DFT results

| crystal | space group | system | theory | remark | result |
|---|---|---|---|---|---|
| (001)-oriented beta-potassium tetrahydridoborate surface | - | thickness t = 13.0 Å | HSE06 hybrid DFT | - | height difference between the highest and lowest nuclei in the film 11.37 angstrom; shortest interatomic contact 1.224 angstrom |
| (100)-oriented Rb2AgAuH6 surface | No. 139 | thickness t = 5.8 Å | HSE06 hybrid DFT | - | height difference between the highest and lowest nuclei in the film 5.262 angstrom; shortest interatomic contact 1.628 angstrom |
| BaMgBiH | P4/nmm | (101) surface, 8.4 Å film | HSE06 hybrid DFT | - | height difference between the highest and lowest nuclei in the film 7.978 angstrom; shortest interatomic contact 2.575 angstrom |
| Y2SSeH2 | P-3m1 | (11-20) surface, 7.5 Å film | HSE06 hybrid DFT | - | height difference between the highest and lowest nuclei in the film 6.050 angstrom; shortest interatomic contact 2.031 angstrom |
| (010)-oriented CsRbIn2O2 surface | No. 8 | thickness t = 5.3 Å | HSE06 hybrid DFT | doubtful: the cell's symmetry or starting geometry may have kept it from a lower structure | height difference between the highest and lowest nuclei in the film 4.394 angstrom |
| (11-20)-oriented K2CuIrH6 surface | No. 164 | thickness t = 11.3 Å | HSE06 hybrid DFT | - | height difference between the highest and lowest nuclei in the film 10.71 angstrom; shortest interatomic contact 1.667 angstrom |
| K2HSBr | P21/m | (010) surface, 14.4 Å film | HSE06 hybrid DFT | - | height difference between the highest and lowest nuclei in the film 13.10 angstrom; shortest interatomic contact 1.343 angstrom |
| (001)-oriented MgLa2 surface | No. 63 | thickness t = 11.4 Å | r2SCAN meta-GGA | doubtful: the cells may differ in a second way, such as a distortion that only some of them made, so their differences needn't come from the stated change | height difference between the highest and lowest nuclei in the film 8.974 angstrom |
| (100)-oriented Ba2Au5Ga surface | No. 107 | thickness t = 13.0 Å | r2SCAN meta-GGA | doubtful: the cells may differ in a second way, such as a distortion that only some of them made, so their differences needn't come from the stated change | height difference between the highest and lowest nuclei in the film 12.57 angstrom |
| ZrNH | F-43m | (110) surface, 8.8 Å film | HSE06 hybrid DFT | - | height difference between the highest and lowest nuclei in the film 7.712 angstrom; shortest interatomic contact 1.948 angstrom |
| (100)-oriented CdC4N2H4Cl2 surface | No. 12 | thickness t = 11.5 Å | r2SCAN meta-GGA | - | height difference between the highest and lowest nuclei in the film 9.974 angstrom; shortest interatomic contact 1.082 angstrom |
| (100)-oriented K2HOBr surface | No. 11 | thickness t = 12.6 Å | HSE06 hybrid DFT | - | height difference between the highest and lowest nuclei in the film 10.42 angstrom; shortest interatomic contact 0.961 angstrom |
| (010)-oriented K2CdSbH surface | No. 11 | thickness t = 9.6 Å | HSE06 hybrid DFT | - | height difference between the highest and lowest nuclei in the film 7.729 angstrom; shortest interatomic contact 1.875 angstrom |
| MgZnS2 | Pnma | (010) surface, 3.7 Å film | HSE06 hybrid DFT | doubtful: the cells may differ in a second way, such as a distortion that only some of them made, so their differences needn't come from the stated change | height difference between the highest and lowest nuclei in the film 4.087 angstrom |
| (010)-oriented Rb2HOCl surface | No. 11 | thickness t = 8.8 Å | HSE06 hybrid DFT | - | height difference between the highest and lowest nuclei in the film 8.695 angstrom; shortest interatomic contact 0.962 angstrom |
| (010)-oriented TlHClBr surface | No. 8 | thickness t = 7.5 Å | DFT (PBEsol) | - | height difference between the highest and lowest nuclei in the film 5.331 angstrom; shortest interatomic contact 1.379 angstrom |
| (100)-oriented LiCe2O3H surface | No. 71 | thickness t = 6.9 Å | DFT (PBEsol) | - | height difference between the highest and lowest nuclei in the film 6.021 angstrom; shortest interatomic contact 1.717 angstrom |
| (110)-oriented Cs3H2F surface | No. 139 | thickness t = 9.2 Å | HSE06 hybrid DFT | - | height difference between the highest and lowest nuclei in the film 6.410 angstrom; shortest interatomic contact 2.932 angstrom |
| (100)-oriented Mg5La2Sc surface | No. 139 | thickness t = 10.0 Å | r2SCAN meta-GGA | doubtful: the cells may differ in a second way, such as a distortion that only some of them made, so their differences needn't come from the stated change | height difference between the highest and lowest nuclei in the film 8.116 angstrom |
| (110)-oriented K2NaCrH6 surface | No. 225 | thickness t = 8.5 Å | r2SCAN meta-GGA | - | height difference between the highest and lowest nuclei in the film 7.996 angstrom; shortest interatomic contact 1.697 angstrom |
| (100)-oriented KAg2SbSe4 surface | No. 121 | thickness t = 14.0 Å | HSE06 hybrid DFT | - | height difference between the highest and lowest nuclei in the film 13.74 angstrom; shortest interatomic contact 2.474 angstrom |
| (100)-oriented In2Sn5 surface | No. 71 | thickness t = 6.7 Å | DFT (PBEsol) | doubtful: the cells may differ in a second way, such as a distortion that only some of them made, so their differences needn't come from the stated change | height difference between the highest and lowest nuclei in the film 6.550 angstrom |
| (010)-oriented Ba2PdPH surface | No. 11 | thickness t = 8.8 Å | HSE06 hybrid DFT | - | height difference between the highest and lowest nuclei in the film 7.596 angstrom; shortest interatomic contact 1.666 angstrom |
| (11-20)-oriented LiAuH2 surface | No. 166 | thickness t = 11.0 Å | HSE06 hybrid DFT | - | height difference between the highest and lowest nuclei in the film 9.884 angstrom; shortest interatomic contact 1.644 angstrom |